First-principles data

formula & space group & system & experiment & functional & remark & result \\
\hline
Mg3B4 & Immm & - & - & PBEsol with the coupling to phonons & - & Sommerfeld coefficient 3.68 mJ/(mol K²) \\
Sr3SnSe4 & R3m & - & - & HSE06 & - & calculated bandgap 1.21 eV \\
tetragonal Nb₅Sb₄ & I4/m & - & - & r2SCAN & - & net magnetization 0.00 μB/atom \\
tetragonal Ti₂AlSb₃ & P4̄m2 & - & - & r2SCAN & - & net magnetization 0.00 μB/atom \\
monoclinic Ni₂SiP₃ & P2₁ & - & - & PBEsol & - & density ρ 4.94 g/cm3; electronic DOS g(EF) 0.29 per eV per atom \\
α-ZrNBr & - & - & - & the Bethe-Salpeter equation (on r2SCAN's bands) & - & BSE binding energy of the lowest singlet exciton 0.311 eV; energy separation from S1 to the first bright excitonic state 0.000 meV; first bright exciton's total oscillator strength 0.53 per nm³; singlet–triplet energy gap ΔEST 19.4 meV \\
KAcSiSe4 & P21 & - & - & r2SCAN+rVV10, averaged at 300 K & - & direction-averaged hole mass 0.64 m₀ \\
rhombohedral KH₃ClF₃ & R3 & - & - & r2SCAN+rVV10 & - & formation energy per atom -1.83 eV atom⁻¹ \\
cubic CaLa₃H₈ & Pm3̄m & - & - & r2SCAN & - & V/N 14.7 A^3/atom \\
CrB-type ZrPt & - & - & band gap = 0 eV (a metal, no gap) & r2SCAN & - & calculated bandgap 0.00 eV \\
hexagonal RbSnBi & P6₃mc & - & - & r2SCAN+rVV10 & - & V/N 40.1 A^3/atom \\
monoclinic K₃Be₂F₇ & P2₁/c & - & - & r2SCAN+rVV10 & - & net magnetization 0.00 μB/atom \\
orthorhombic NaAuTe & Pnma & - & - & HSE06 with spin-orbit coupling & - & calculated bandgap 1.90 eV \\
cubic Ra₂YPaO₆ & Fm3̄m & - & - & r2SCAN, averaged at 300 K & - & direction-averaged hole mass 1.17 m₀ \\
hexagonal CaAgSn & P6₃mc & - & - & r2SCAN & - & formation energy per atom -0.51 eV atom⁻¹ \\
triclinic NaSbBr₂F₂ & P1̄ & - & - & r2SCAN & - & net magnetization 0.00 μB/atom \\
tetragonal Ni₅InP & P4/mmm & - & - & PBEsol & - & electron-phonon resistivity at 300 K along the direction of highest conductivity 8.70 μΩ cm; ratio of the resistivity along the least conductive direction to that along the most conductive 1.57; resistivity due to phonon scattering at 77 K, calculated with Ziman's formula 1.63 μΩ cm; phonon-limited (1/ρ)(dρ/dT) at T = 300 K 0.372 % per K; τ_Drude(300 K) 46.4 fs; ħω_p (PBEsol) 3.03 eV \\
rock-salt CsF & Fm-3m & gap: HSE06, wavelength: 589, thickness: 500 & - & r2SCAN with independent particles and HSE06's gap, where absorption reaches 1 per μm & by direct transitions alone, 0.56 eV above the indirect gap & photon energy at α = 1 × 10⁴ cm⁻¹ 7.82 eV \\
orthorhombic NaLaGeSe₄ & I222 & - & - & HSE06 & - & calculated bandgap 1.58 eV \\
orthorhombic TlF & Pbcm & - & - & r2SCAN+rVV10 & without LO-TO splitting & highest Γ-point phonon frequency 222 cm-1 \\
monoclinic WSbAsO₆ & Pc & - & - & r2SCAN & - & formation energy per atom -1.76 eV atom⁻¹ \\
tetragonal IrO₂ & P4₂/mnm & - & - & PBEsol & - & λ × mean-squared phonon energy 621 meV²; ω_log 47.1 meV \\
rhombohedral ordered Cs₁.₅Na₀.₅O & R3̄m & - & - & r2SCAN+rVV10 & - & calculated bandgap 1.13 eV \\
rhombohedral Be₇SiN₆ & R3̄m & no spin & - & r2SCAN & - & calculated minimum vertical gap between the valence and conduction bands 4.91 eV \\